ωB97X-D3(BJ) run on homogeneous gas reaction in which MoBr₄ and Si₂H₆ swap ligands to yield MoHBr₃ and SiH₃SiH₂Br finished: Mo–H internuclear separation for the new bond in the first-listed product = 1.65 angstrom, Mayer bond order between the newly bonded Mo and H atoms in the first product = 0.97, Hirshfeld atomic charge of molybdenum in product 1 = 0.47 e, length of the newly formed Si–Br bond in the second product = 2.23 angstrom, second-product Mayer bond order for the newly created Si–Br bond = 1.11, Hirshfeld net atomic charge on the silicon atom at the site of reaction in the second product = 0.22 e
ωB97X-V run on MoO(C₂H₅)Cl₃···Zn(C₂H₅)Cl product complex formed by gas-phase ligand exchange between MoOCl₄ and Zn(C₂H₅)₂, calculated as a singlet finished: Mo–H bond length (additional bond between the reactants) = 2.22 angstrom, Mo-H MBO (additional reactant–reactant bond) = 0.16, Cl–Zn bond length for the shorter additional bond between the two reactants = 2.46 angstrom, Mayer bond order of the shorter additional Cl-Zn bond between the two reactants = 0.34, d(Cl–Zn) of the longer extra bond linking the two reactants = 2.71 angstrom, Mayer BO (Cl-Zn, longer additional reactant–reactant bond) = 0.17
ωB97X-D3(BJ) run on the gas-phase ligand exchange MoH2Cp2 + SiH2I2 → MoHCp2I + SiH3I finished: Mo–H bond distance (reacting bond, first reactant) = 1.67 angstrom, Mayer bond order in reactant 1 of the Mo–H bond involved in the reaction = 0.84, Mo Hirshfeld charge (first reactant) = 0.35 e, internuclear distance of the reacting Si–I bond in the second reactant = 2.41 angstrom, MBO of the reacting Si–I bond in reactant 2 = 1.18, Hirshfeld atomic charge q(Si) in the second reactant = 0.24 e
ωB97X-D3(BJ) run on gaseous MoH2Cl3, name: trichlorodihydridomolybdenum finished: Mo–H distance (center to ligand) = 1.633 angstrom, center-to-ligand d_min(Mo–Cl) = 2.226 angstrom, longest Mo(center)–Cl(ligand) distance = 2.259 angstrom, smallest ∠(Cl–Mo–Cl) = 114 °, max. bond angle Cl-Mo-Cl = 120 °, minimum bond angle θ(Cl–Mo–H) = 79 °
ωB97X-D3(BJ) run on gaseous MoHF2⁺, triplet, cation of: difluorohydridomolybdenum finished: Mo–H interatomic distance = 1.665 angstrom, Mo–F distance (center to ligand) = 1.765 angstrom, angle between two Mo–F bonds = 140 °, angle between the Mo–F and Mo–H bonds = 110 °
ωB97X-D3(BJ) run on the gas-phase reaction MoH2Cp2 + Si(OH)(OSiH3)3 → MoHCp2(OH) + SiH(OSiH3)3, second reactant: a molecular model of a lone silanol; surface modeled: silica finished: Mo–H bond distance (reacting bond, first reactant) = 1.67 angstrom, Mayer bond order in reactant 1 of the Mo–H bond involved in the reaction = 0.84, Mo Hirshfeld charge (first reactant) = 0.35 e, internuclear distance of the reacting Si–O bond in the second reactant = 1.63 angstrom, MBO of the reacting Si–O bond in reactant 2 = 1.34, Hirshfeld partial charge on Si at the reaction site of the second reactant = 0.61 e
ωB97X-D3(BJ) run on gas-phase reaction MoH2Cp2 + HOSiH2OSiH2OH → MoH(OSiH2OSiH2OH)Cp2 + H2, second reactant: a molecular model of a pair of neighbouring silanols; surface modeled: silica finished: Mo–H bond distance (reacting bond, first reactant) = 1.67 angstrom, Mayer bond order in reactant 1 of the Mo–H bond involved in the reaction = 0.84, Mo Hirshfeld charge (first reactant) = 0.35 e, H-O distance (shorter reacting bond in the second reactant) = 0.96 Å, H-O Mayer bond order (shorter reacting bond in the second reactant) = 0.94, H-O distance (longer reacting bond in the second reactant) = 0.97 Å
ωB97X-D3(BJ) run on the gas-phase ligand exchange MoOCl3 + SiH(CH3)3 → MoH(O)Cl2 + SiCl(CH3)3 finished: Mo–H internuclear separation for the new bond in the first-listed product = 1.66 angstrom, Mayer bond order between the newly bonded Mo and H atoms in the first product = 0.95, Hirshfeld atomic charge of molybdenum in product 1 = 0.72 e, length of the newly formed Si–Cl bond in the second product = 2.08 angstrom, second-product Mayer bond order for the newly created Si–Cl bond = 1.09, Hirshfeld charge on Si in the second product = 0.39 e
ωB97X-D3(BJ) run on transition state of the gas-phase protolysis MoH2Cp2 + HI → MoHCp2I + H2, reaction path with spin multiplicity 1 finished: breaking Mo–H bond length = 2.41 angstrom, MBO of the breaking Mo–H bond = 0.18, breaking H–I bond length = 2.63 angstrom, MBO of the breaking H–I bond = 0.04, length of the forming Mo–I bond = 3.54 angstrom, BO_Mayer(Mo–I) of the forming bond = 0.33
ωB97X-D3(BJ) run on homogeneous gas reaction in which MoCl₅ and AlH₃ swap ligands to yield MoHCl₄ and AlH₂Cl finished: Mo–H internuclear separation for the new bond in the first-listed product = 1.64 angstrom, Mayer bond order between the newly bonded Mo and H atoms in the first product = 0.92, Hirshfeld atomic charge of molybdenum in product 1 = 0.61 e, length of the newly formed Al–Cl bond in the second product = 2.10 angstrom, second-product Mayer bond order for the newly created Al–Cl bond = 1.18, Hirshfeld charge on Al in the second product = 0.52 e
ωB97X-D3(BJ) run on the reactant complex of the gas-phase ligand exchange MoH2Cp2 + AlI3 → MoHCp2I + AlHI2, singlet finished: d(Mo–H) for the bond broken by the reaction = 1.66 angstrom, molybdenum-hydrogen bond order from Mayer analysis for the bond that the reaction breaks = 0.67, d(Al–I) for the bond broken by the reaction = 2.53 angstrom, aluminum-iodine bond order from Mayer analysis for the bond that the reaction breaks = 1.05, Mo-I bond distance (bond that forms during the reaction) = 4.35 angstrom, Mayer bond order of the Mo–I bond formed in the reaction = 0.04
ωB97X-D3(BJ) run on gas-phase abstraction MoH2Cp2 + O → MoHCp2 + OH finished: Mo–H bond distance (reacting bond, first reactant) = 1.67 angstrom, Mayer bond order in reactant 1 of the Mo–H bond involved in the reaction = 0.84, Mo Hirshfeld charge (first reactant) = 0.35 e
ωB97X-D3(BJ) run on reactant complex of the gas-phase reaction MoH2Cp2 + Si(OH)2(OSiH3)2 → MoH(OSi(OH)(OSiH3)2)Cp2 + H2, singlet; second reactant: a molecular model of a geminal silanol; surface modeled: silica finished: d(Mo–H) for the bond broken by the reaction = 1.67 angstrom, molybdenum-hydrogen bond order from Mayer analysis for the bond that the reaction breaks = 0.80, d(H–O) for the bond broken by the reaction = 0.98 angstrom, hydrogen-oxygen bond order from Mayer analysis for the bond that the reaction breaks = 0.87, Mo-O bond distance (bond that forms during the reaction) = 3.61 angstrom, Mayer bond order of the Mo–O bond formed in the reaction = 0.00
PBE0-D3(BJ) run on gaseous MoHCl3(NCMe)2, NCMe: acetonitrile finished: Mo-L bond length (L bound through H) = 1.680 angstrom, shortest Mo-Cl bond length (center to ligand) = 2.304 angstrom, longest Mo–Cl distance from central atom to ligand = 2.337 angstrom, Mo-L bond length (L bound through N) = 2.167 angstrom, q(Mo) of the central atom, IAO = 1.08 e, net Bader charge on the Mo center = 1.90 e
ωB97X-D3(BJ) run on gas-phase abstraction MoHCp(CO)3 + H → MoCp(CO)3 + H2 finished: Mo–H bond distance (reacting bond, first reactant) = 1.70 angstrom, Mayer bond order in reactant 1 of the Mo–H bond involved in the reaction = 0.72, Mo Hirshfeld charge (first reactant) = 0.30 e
ωB97X-D3(BJ) run on gas-phase ligand exchange MoHCp(CO)3 + AlH3 → MoH2(CO)3 + AlH2Cp (remark: a species has a lower, rearranged form) finished: Mo–H internuclear separation for the new bond in the first-listed product = 1.68 angstrom, Mayer bond order between the newly bonded Mo and H atoms in the first product = 0.84, Hirshfeld atomic charge of molybdenum in product 1 = 0.38 e
ωB97X-D3(BJ) run on gas-phase reaction MoO2Br2 + SiH(NH2)3 → MoH(O)2Br + SiBr(NH2)3, second reactant: a molecular model of a hydride on nitride; surface modeled: silicon nitride finished: Mo–H internuclear separation for the new bond in the first-listed product = 1.70 angstrom, Mayer bond order between the newly bonded Mo and H atoms in the first product = 0.93, Hirshfeld atomic charge of molybdenum in product 1 = 0.83 e, length of the newly formed Si–Br bond in the second product = 2.24 angstrom, second-product Mayer bond order for the newly created Si–Br bond = 1.05, Hirshfeld charge on Si in the second product = 0.43 e
ωB97X-D3(BJ) run on transition state of the gas-phase silylation MoH2Cp2 + Si2H6 → MoH(SiH3)Cp2 + SiH4, reaction path with spin multiplicity 1 finished: breaking Mo–H bond length = 1.74 angstrom, MBO of the breaking Mo–H bond = 0.44, Si···Si distance (breaking bond) = 2.70 angstrom, Mayer bond order for the silicon–silicon bond being cleaved = 0.55, length of the forming Mo–Si bond = 2.76 angstrom, BO_Mayer(Mo–Si) of the forming bond = 0.58
ωB97X-D3(BJ) run on gas-phase ligand exchange Mo(N(CH3)2)4 + BH3 → MoH(N(CH3)2)3 + BH2N(CH3)2 finished: Mo–H internuclear separation for the new bond in the first-listed product = 1.69 angstrom, Mayer bond order between the newly bonded Mo and H atoms in the first product = 0.92, Hirshfeld atomic charge of molybdenum in product 1 = 0.62 e, length of the newly formed B–N bond in the second product = 1.39 angstrom, second-product Mayer bond order for the newly created B–N bond = 1.45, Hirshfeld charge on B in the second product = 0.10 e